We ran GGA-PBEsol on Cu3AsSSe3 (Cm) and found that its DOS near EF (about ±0.2 eV) is 0.307 states/eV per atom.

We ran HLE17 on VFeIrNi (Pmmm, No. 47) (biaxially strained by +1% in the (001) plane) (remark: doubtful) and found that its DOS near EF (about ±0.2 eV) is 0.667 states/eV per atom, its Fermi velocity averaged over the Fermi surface is 3.866 10⁵ m/s, its spin polarization P close to the Fermi level is -57.48 % and its largest on-site spin moment is 2.887 μ_B.

We ran r2SCAN+rVV10 on La₂CoPtC (P4/mmm, No. 123) (in the unit cell of La₂CoAuC) and found that its DOS near EF (about ±0.2 eV) is 0.496 states/eV per atom and its largest on-site spin moment is 0.000 μ_B.

We ran mTASK on Nb₃CuFe₂ (P4/mmm, No. 123) and found that its DOS near EF (about ±0.2 eV) is 0.744 states/eV per atom, its spin polarization P close to the Fermi level is 6.33 % and its largest on-site spin moment is 2.552 μ_B.

We ran r2SCAN-L on MgLaAgPb₂ (I4̄m2, No. 119) and found that its DOS near EF (about ±0.2 eV) is 0.618 states/eV per atom.

We ran HSE06 hybrid DFT on Cd₃SnS₃Te (Amm2, No. 38) and found that its DOS near EF (about ±0.2 eV) is 0.080 states/eV per atom.

We ran LDA (VWN) on Li2SnSTe2 (P3m1) and found that its DOS near EF (about ±0.2 eV) is 0.510 states/eV per atom.

We ran WC on LaCu4In (Cmmm) (on the lattice of LaPd4In) and found that its DOS near EF (about ±0.2 eV) is 0.484 states/eV per atom.

We ran MS-PBEl on TiNb2Pt4Al (R-3m) (on the lattice of TiNb2Ru4Al) and found that its DOS near EF (about ±0.2 eV) is 0.707 states/eV per atom.

When LaSrZn₂Sn₂ (P3̄m1, No. 164) is calculated with vdW-DF3-opt2, the DOS near EF (about ±0.2 eV) is 0.396 states/eV per atom.

We ran r2SCAN+rVV10 on TaTi2SiC4 (P3m1) (-3% biaxial strain in the (10-10) plane) and found that its DOS near EF (about ±0.2 eV) is 0.246 states/eV per atom, its energy difference ΔE with respect to the unstrained lattice is 23.98 meV atom⁻¹ and its average in-plane stress (tensile positive) is -10.23 GPa.

When SrNiCu₄ (P6̄m2, No. 187) (in the unit cell of SrPdCu₄) is calculated with GGA-PBEsol, the DOS near EF (about ±0.2 eV) is 0.349 states/eV per atom.